Calculated properties

compound  space group  theory  result
MoSSe  P-3m1  PBE+D3(BJ)  second-order elastic constant C$_{33}$ 63.97 GPa; second-order elastic constant C$_{44}$ 20.68 GPa; Hill-averaged Poisson ratio 0.206
cristobalite-type BPO$_4$  I$\bar{4}$  r2SCAN meta-GGA  second-order elastic constant C$_{33}$ 177.7 GPa; second-order elastic constant C$_{44}$ 70.52 GPa; Hill-averaged Poisson ratio 0.118; longitudinal wave velocity of the polycrystalline aggregate 7.386 km s⁻¹; isotropic aggregate V$_S$ 4.861 km s⁻¹; θ$_D$ from the mean sound velocity 723.5 K
BaCaSn$_2$O$_6$  P4/mmm  DFT (PBE)  second-order elastic constant C$_{33}$ 269.3 GPa; second-order elastic constant C$_{44}$ 69.98 GPa; Hill-averaged Poisson ratio 0.258; longitudinal wave velocity of the polycrystalline aggregate 6.407 km s⁻¹; isotropic aggregate V$_S$ 3.660 km s⁻¹; θ$_D$ from the mean sound velocity 502.4 K
ZrSiO  P4/nmm  DFT (PBEsol)  second-order elastic constant C$_{33}$ 427.8 GPa; second-order elastic constant C$_{44}$ 101.8 GPa; Hill-averaged Poisson ratio 0.237; longitudinal wave velocity of the polycrystalline aggregate 7.743 km s⁻¹; isotropic aggregate V$_S$ 4.547 km s⁻¹; θ$_D$ from the mean sound velocity 637.9 K
PbSi2C3  P3m1  DFT (PBE)  second-order elastic constant C$_{33}$ 384.2 GPa; second-order elastic constant C$_{44}$ 88.47 GPa
Ga$_5$AlN$_6$  P3m1  r²SCAN+rVV10  second-order elastic constant C$_{33}$ 406.2 GPa; second-order elastic constant C$_{44}$ 99.92 GPa; Hill-averaged Poisson ratio 0.259; empirically estimated Vickers hardness 17.56 GPa; longitudinal wave velocity of the polycrystalline aggregate 7.921 km s⁻¹; isotropic aggregate V$_S$ 4.515 km s⁻¹
RbCs$_3$BrICl$_2$  P4/mmm  DFT (PBEsol)  second-order elastic constant C$_{33}$ 31.69 GPa; second-order elastic constant C$_{44}$ 3.27 GPa
Zr4S2Se3Te3  P3m1  rVV10  second-order elastic constant C$_{33}$ 36.90 GPa; second-order elastic constant C$_{44}$ 3.81 GPa; Hill-averaged Poisson ratio 0.369